r2SCAN on HSE06 geometries predicts that the N_O–N_O pair in bixbyite In2O3 (charge +3, spin 1/2, about C1 symmetry, nucleus: In with 5 O at 2.09 to 2.18 Å, 3.58 Å from the atom with the most spin) (remark: the isotropic part lacks core polarization) has an A_iso(¹¹⁵In) of 15.5 MHz and a ¹¹⁵In dipolar hyperfine coupling T (A∥ = A_iso + 2T) of 1.99 MHz.
HSE06 predicts that the v_O–v_Zn pair in InGaZnO4 (P2/m, No. 10) (Ga and Zn ordered in rows, charge +1, spin 1/2, on the O site with 2 Ga and 2 Zn at a mean 1.99 Å, about C1 symmetry, nucleus: In with 6 O at 2.13 to 2.23 Å, 2.22 Å from the atom with the most spin) (remark: the isotropic part lacks core polarization) has an A_iso(¹¹⁵In) of -164 MHz and a ¹¹⁵In dipolar hyperfine coupling T (A∥ = A_iso + 2T) of 1.15 MHz.